- CuSCN (P63mc), P on S's site, in equilibrium with the phases into which the crystal would decompose: r2SCAN with HSE06 band edges formation energy ΔEf with the Fermi level at the center of the bandgap 1.05 eV
- SiAs4Se8 (F-43m, #216), Se self-interstitial (Se_i), at the chemical potential limit most favorable to the defect: r2SCAN+rVV10 with HSE06 band edges formation energy ΔEf with the Fermi level at the center of the bandgap 1.67 eV